Compound & Space group & System & Theory & Remark & Result \\
\hline
amorphous In2O3 & - & In atom (neighbours O at 2.06, 2.11, 2.15, 2.21, 2.21 and 2.57 Å; nearest metal In at 3.20 Å; 2.77 Å from the defect) at interstitial H (charge +1; as a hydroxyl; nearest metals In at 2.6 Å, In at 2.6 Å, In at 2.8 Å, In at 2.8 Å and In at 3.5 Å) & LAK ΔSCF on r2SCAN geometries & not checked against measurements; a learned potential made the glass; without the cell's charged background, about 0.2 eV higher per unit of positive charge & core-level In 3d binding-energy shift (relative to its element's mean in the defect-free film) 0.07 eV \\
bare Si(100), with buckled dimers (p(2×2)) & - & C atom (bonded to 3 H and C) of intact adsorbed Pt(MeCp)Me3, coverage 0.85 per nm² & r2SCAN+rVV10 & partly dissociated, with a bond stretched by over 18%; at best metastable, as a reacted form is lower & bond length C-H 1.09 Å; bond length C-C 1.49 Å; height above the adsorbate-free surface's top heavy atom 3.6 Å \\
splitting of a free RuO$_{3}$F$_{2}$ molecule into neutral RuO$_{3}$F and F fragments & - & - & PBE0-D3(BJ)//ωB97X-D3(BJ) & not checked against measurements & bond dissociation energy at 0 K 1.70 eV \\
amorphous In-Ga-Zn-O (In:Ga:Zn = 2:1:2) & - & O atom (bonded to 1 In and 3 Zn; 3.07 Å from the defect) at an O vacancy holding one H (charge -1; as H on metal; the missing O was bonded to 1 In, 1 Ga and 2 Zn; nearest metals Ga at 1.5 Å, In at 1.9 Å, Zn at 2.2 Å, In at 3.0 Å and In at 3.6 Å) & DFT (r2SCAN) & not checked against measurements; a learned potential made the glass; metals trap two of the electrons, and in HSE06 such forms are almost never as stable as charge +1; without the cell's charged background, about 0.2 eV higher per unit of positive charge; with the core hole its sign may differ & initial-state O 1s binding-energy shift (relative to its element's mean in the defect-free film) 0.09 eV; initial-state O 1s binding-energy shift (relative to the same atom without the defect) -0.08 eV \\
α-cristobalite SiO2(101) with 4.9 Si-CH3 per nm² & - & band of the Si-C stretch of CH3 bonded to Si (mixed with the motion of the slab's own bonds; 8 modes per cell), 1.6 nm² cell & r2SCAN+rVV10 & less sure, as it couples to atoms that were held & share of the named motion in the band 64 % \\
a-In-Zn-O (cation ratio In:Zn = 1:5) & - & Zn atom (bonded to 4 O; 3.76 Å from the defect) at interstitial H (charge -1; as H on metal; nearest metals Zn at 1.6 Å, Zn at 1.7 Å, Zn at 2.7 Å, Zn at 2.8 Å and In at 2.8 Å) & DFT (r2SCAN) & not checked against measurements; a learned potential made the glass; usually not the lowest form at this charge; without the cell's charged background, about 0.2 eV higher per unit of positive charge; with the core hole its sign may differ & initial-state Zn 1s binding-energy shift (relative to its element's mean in the defect-free film) 0.09 eV; initial-state Zn 1s binding-energy shift (relative to the same atom without the defect) -0.15 eV \\
gaseous AsO2Cl & - & name: chlorodioxoarsenic & B2GP-PLYP-D3(BJ)//ωB97X-D3(BJ) & not checked against measurements & vertical ionization energy 12.21 eV; adiabatic ionization energy 11.63 eV; vertical electron affinity 1.34 eV; adiabatic electron affinity 2.95 eV; anion vertical detachment energy 3.91 eV \\
cubic Al & Fm$\bar{3}$m & isolated 0.71 nm thick (110) slab, 5 atomic layers, 300 K, current along [001] & DFT (r2SCAN) & not checked against measurements & ballistic conductance per width 9.44 G₀/nm; ballistic conductance per cross-sectional area 1.04 ×10¹⁵ S/m²; ratio to the bulk's ballistic conductance per area 0.703; ratio to the bulk's conductivity (at the same constant relaxation time) 0.646 \\
the aqueous reaction H2O2 + Ti(OH)3(NH2) → NH3 + Ti(OH)3(OOH) & - & undissociated molecules at 1 mol/L in pure water, no explicit solvent & PBE0-D3(BJ)/SMD//B3LYP-D4 & checked against only a few measurements & Gibbs energy of reaction at 25 °C -13.8 kJ/mol \\
amorphous Si4O5N2 & - & one triplet O2 molecule, at one cell's lowest site, centred 2.77 Å from the nearest atom of the undisturbed glass, closest contact O to O 2.81 Å, at rest & r2SCAN+rVV10 & a learned potential made the glass; the search can miss sites where the gas takes an electron or reacts & harmonic wavenumber of the guest with the glass held still (highest mode) 1630 cm-1; harmonic wavenumber of the guest with the glass held still (2nd highest mode) 150 cm-1; harmonic wavenumber of the guest with the glass held still (3rd highest mode) 130 cm-1; harmonic wavenumber of the guest with the glass held still (4th highest mode) 90 cm-1; harmonic wavenumber of the guest with the glass held still (5th highest mode) 80 cm-1; harmonic wavenumber of the guest with the glass held still (6th highest mode) 60 cm-1 \\
a-InGaZnO$_{4}$ (cooling rate 3 K/ps) & - & In atom (bonded to 5 O; 3.17 Å from the defect) at interstitial H (charge -1; as a hydroxyl; nearest metals Ga at 2.3 Å, Ga at 2.5 Å, In at 2.7 Å, In at 2.9 Å and Ga at 2.9 Å) & LAK on r2SCAN geometries & such values missed their lab check, which had only other elements; a learned potential made the glass; it may ionize in a larger cell; metals trap two of the electrons, and in HSE06 such forms are almost never as stable as charge +1; includes a lasting rearrangement of the glass & quadrupole coupling C_Q of ¹¹⁵In 329 MHz \\
the gas-phase reaction SbMe2(OiPr) → SbMe2 + OiPr & - & - & PBE0-D3(BJ) & not checked against measurements & bond dissociation enthalpy at 298 K 282.4 kJ/mol; reaction entropy at 298 K and 1 bar 177 J/(mol K) \\
aqueous cleavage of the B-O bond of [BF3-OH]⁻ by HF with H3O⁺ & - & 3 further explicit waters, etchant at 1 mol/L, its parts already together, direct path with no adduct & DLPNO-CCSD(T)/CBS//B3LYP-D4 plus ωB97M-V/SMD solvation & this method missed its lab check & Gibbs energy barrier at 25 °C (largest rise from the reactants or any minimum reached first) 67.5 kJ/mol; log10 of the Eyring rate per bond in s⁻¹ (25 °C, 1 mol/L of preassociated etchant) 1.0 \\
gas-phase dissociation LaHEt2⁻ → LaEt2⁻ (rearranged) + H & - & - & ωB97M-V//ωB97X-D3(BJ) & not checked against measurements & dissociation energy at 0 K 2.83 eV \\
cubic ordered In$_{0.75}$Al$_{0.25}$As & P$\bar{4}$3m & Y substituting for In, an ordered alloy & r2SCAN+rVV10 with HSE06 band edges & - & only stable charge 0.00 e \\
the gas-phase dissociative ionization e⁻ + MoBr2(CO) → MoBr2 + CO⁺ + 2 e⁻ & - & - & CCSD(T)//ωB97X-D3(BJ) & not checked against measurements & thermochemical threshold energy at 0 K 15.03 eV \\
amorphous Si2N2O & - & one Ne atom, at one cell's lowest site, centred 2.56 Å from the nearest atom of the undisturbed glass, closest contact Ne to O 2.62 Å & PBE0-D3(BJ) on r2SCAN+rVV10 geometries & not checked against measurements; a learned potential made the glass & solution energy (from the free gas, negative if bound) 0.09 eV \\
metal-ferroelectric-metal stack of (001)-oriented P4mm PbTiO$_{3}$ and Pt(001) electrodes at zero bias & - & 16 cation planes thick, ending in TiO2 below and PbO above, fcc Pt strained to fit the film, abrupt single-domain model, polarized toward the top interface & PBEsol on r2SCAN+rVV10 geometries & not checked against measurements & out-of-plane electric field in the film (negative if it opposes the polarization) -0.1 MV/cm \\
vacuum-separated ZrO$_{2}$ (001) slab containing 4 cation planes and constructed from the nonpolar orthorhombic structure (space group Pbcn) & - & indexed on a 5.0 × 5.6 × 5.2 Å cell, bare & r2SCAN+rVV10 & this method missed its lab check; the Pbcn crystal isn't quite a minimum; the film left that phase as it relaxed, and what it became depends on the search & change from the bulk in the spacing between cation layers 1 and 2 (counted from the surface, mean of both faces) 6.5 %; change from the bulk in the spacing between cation layers 2 and 3 (counted from the surface, mean of both faces) 5.4 % \\
polar orthorhombic (Pca21) Hf0.5Zr0.5O2 with Te on 3.12% of the cation sites & - & stress-free, one quasi-random Zr16Hf15TeO64 cell, single domain, axis 1 the long one and 3 along the polarization as counted from fluorite & hybrid DFT (HSE06) & not checked against measurements & piezoelectric constant d33 -1.3 pm/V; piezoelectric constant d31 -4.3 pm/V; piezoelectric constant d32 -1.7 pm/V; piezoelectric constant d15 -3.7 pm/V; piezoelectric constant d24 6.2 pm/V; piezoelectric constant d33,f of a clamped film (along c) -2.98 pm/V \\
gas-phase dissociation NEtMe2⁺ → (CH3)2NCHCH3⁺ + H & - & parent molecule: ethyldimethylamine & ωB97M-V//ωB97X-D3(BJ) & not checked against measurements & dissociation energy at 0 K 1.34 eV \\
beta-Si3N4 & P63/m & Se on N's site, on the N site with 3 Si neighbours at a mean 1.74 Å, net spin 1 μB at charge -2 and 0 μB at charge -3 & HISS & it has rearranged away from the named sites; one charge is never the lowest (negative U) & mass-weighted displacement ΔQ between the charge states (-2/-3) 7.28 amu^½ Å; largest displacement of an atom between the charge states (-2/-3) 0.62 Å \\
bare Mo(110) & - & reaction Hf(NMe2)4 → Hf(NMe2)3* + NMe2* (Hf(NMe2)4 = tetrakis(dimethylamido)hafnium) at a full inhibitor layer of butanal (bound by butanal → C4H7O* + ½ H2; 5.9 per nm²), less one molecule per cell,, 1.54 nm² cell & r2SCAN+rVV10 & not checked against measurements; from a constrained structure, not a true saddle & transition-state energy (relative to the separated reactants) 4.03 eV; activation barrier (from the adsorbed state) 4.80 eV; shift of the transition-state energy by the inhibitor (inhibited less uninhibited surface, each at its best site) 7.23 eV \\
the aqueous oxidation of the Si-Si bond of SiF-Si under the dimer of a nine-atom cage cut from Si(100) and capped with H (a cluster model of silicon) by HO2⁻ & - & 3 further explicit waters, etchant at 1 mol/L, multistep oxidation & ωB97M-V/SMD//B3LYP-D4 & this method missed its lab check & gas-phase electronic part of the Gibbs energy barrier at 25 °C -111.1 kJ/mol; continuum solvation part of the Gibbs energy barrier at 25 °C 78.0 kJ/mol; zero-point part of the Gibbs energy barrier at 25 °C 3.6 kJ/mol; thermal enthalpy part of the Gibbs energy barrier at 25 °C 3.9 kJ/mol; entropic (-TΔS) part of the Gibbs energy barrier at 25 °C 46.7 kJ/mol \\
Si-terminated MnP-type RhSi(011) with an adlayer of OH (axes b < a < c) & - & 1.58 nm² cell & rev-vdW-DF2 & not checked against measurements; the surface itself rearranges; at best metastable in rev-vdW-DF2; lies above a mixture of thinner and denser layers in rev-vdW-DF2 & mean formation energy per adsorbate (13.3 per nm², against H2O(g) and H2(g)) -0.61 eV \\
clean Si(001)-2×1 & - & reaction SiH2(g) → SiH2* (addition to dangling bonds; the Si atom bridges the two sites) at neighbouring atoms of two dimers in one row (bare Ge and bare Ge), 2.36 nm² cell & r2SCAN+rVV10 & a state with two lone dangling bonds may have a lower, spin-polarized form; a structure isn't fully relaxed & zero-point correction to the reaction energy (from the separated reactants to the product) 0.16 eV \\
dissociation of adsorbed Al(CH$_{2}$CHCH$_{2}$)I into adsorbed Al(CH$_{2}$CHCH$_{2}$) and I on the Al/Rh-terminated RhAl(110) surface & - & - & r2SCAN+rVV10//rev-vdW-DF2 & the same calculation in rev-vdW-DF2 missed its lab check; DFT didn't follow the whole path & activation barrier from the adsorbed reactant 0.09 eV \\
the reaction Co(acac)2* + H* → Co(acac)* + Hacac* on Si-terminated CoSi2(111) & - & Hacac: acetylacetone (enol), acac: acetylacetonate & optB88-vdW//rev-vdW-DF2 & this method puts whole depositions too far uphill & reaction energy (each species adsorbed separately) -0.25 eV \\
MgCp2 adsorbed on bare NiAl(110) & - & coverage 1.08 per nm², intact & r2SCAN+rVV10 & this method missed its lab check; partly dissociated, with a bond stretched by over 18% & adsorption energy (negative if bound) -0.93 eV \\
Ru(C2H4)F4 adsorbed on Ru(0001) & - & - & RPBE//rev-vdW-DF2 & the same calculation in rev-vdW-DF2 missed its lab check; some starts fell apart, so it may be short-lived & formation energy (against Ru(s), CH4(g), HF(g) and H2(g)) 2.93 eV \\
MgO:Ca (rock salt, 8 Ca_Mg in 16 f.u.) & - & one quasi-random cell, stress-free, space group P1, pseudocubic axes a ≤ b ≤ c & DFT-PBEsol & the same calculation in r2SCAN+rVV10 missed its lab check & soft-mode frequency along a 79 cm-1; soft-mode frequency along b 114 cm-1; soft-mode frequency along c 79 cm-1; soft-mode share of the ionic permittivity along a 0.39; soft-mode share of the ionic permittivity along b 0.33; soft-mode share of the ionic permittivity along c 0.21 \\
a-Ga-Zn-O (cation ratio Ga:Zn = 1:1) & - & Ga atom (neighbours O at 1.81, 1.84, 1.84 and 1.85 Å; nearest metal Ga at 2.97 Å; 3.82 Å from the defect) at an O vacancy (charge +1; the missing O was bonded to 2 Ga and 1 Zn; nearest metals Ga at 1.8 Å, Ga at 1.9 Å, Zn at 2.6 Å, Ga at 3.5 Å and Ga at 3.8 Å) & LAK on r2SCAN geometries & not checked against measurements; a learned potential made the glass; the isotropic part lacks core polarization; this form is never the stable one in HSE06 & isotropic ⁶⁹Ga hyperfine coupling -19.2 MHz; principal ⁶⁹Ga hyperfine value (smallest in size) -18.6 MHz; principal ⁶⁹Ga hyperfine value (middle in size) -19.2 MHz; principal ⁶⁹Ga hyperfine value (largest in size) -19.7 MHz \\